Computed values

[MS1] trigonal CuIn2 in P-3m1, trigonal: cell volume per atom = 20.6 Å³/atom
[PET-OMat-S (machine-learned potential)] tetragonal Pd5CrAs in P4/mmm, tetragonal (remark: not the ground state): min. optical phonon freq. at Γ (imag. as negative) = 91.62 1/cm
[DFT (LDA)] monoclinic PbCdCu2S3Te in Cm, monoclinic: electronic density of states near the Fermi level (within about 0.2 eV) = 0.297 states/eV per atom
[hybrid DFT (HSE06)] TiS2, sheet: electron affinity = 5.45 eV
[hybrid DFT (HSE06)] triclinic Ga5NPAs3 in P1, triclinic, P1 configuration, 45% heteroatomic pairs: E_f = -0.37 eV per atom
[DFT (PBEsol)] TaPt6Sn in P4/mmm: min. optical phonon freq. at Γ (imag. as negative) = 59.44 1/cm
[BEEF-vdW] Co7Ni in Fm-3m: cell volume per atom = 11.0 Å³/atom
[DFT (PBEsol)] monoclinic Cr2PdTe4 in C2/m, monoclinic (remark: not the ground state): density = 7.569 g/cm³, nearest-neighbor distance averaged over all atoms = 2.684 Å, unit-cell parameter a = 13.48 Å, lattice parameter b = 3.949 Å, unit-cell edge length c = 6.746 Å, β (conventional cell) = 118.3 degrees
[DFT (r2SCAN)] tetragonal Al4TlRh5 in P4/mmm, tetragonal: E_f = -0.92 eV per atom
[DFT (PBEsol)] Mg2BeCd3S6 in P3m1: average electron effective mass = 0.21 mₑ
[MACE-MPA-0 (machine-learned potential)] TaWMoN3 in R3, +1.5% uniaxial strain along [0001]: cell volume per atom = 10.4 Å³/atom
[SCAN+rVV10] Nb5Ru in P4/mmm (remark: doubtful: it includes the strain energy of another functional's geometry): E_f = -0.17 eV per atom
[vdW-DF-cx] orthorhombic Sn3NiRu2 in Cmmm, orthorhombic: calculated bandgap energy = 0.00 eV
[DFT (r2SCAN)] In3Ga5As7Sb in Pm, on the lattice of In3Ga5P7Sb: nearest-neighbor distance averaged over all atoms = 2.436 Å, mean As-site bond distance (CN = 4) = 2.453 Å
[DFT (r2SCAN)] triclinic AlGaMgSe3Te in P1, triclinic (remark: doubtful): hole conductivity effective mass (directional harmonic mean) = 0.493 mₑ
[DFT (PBEsol)] trigonal HgCd2Mg3Se6 in P3m1, trigonal: cell volume per atom = 27.3 Å³/atom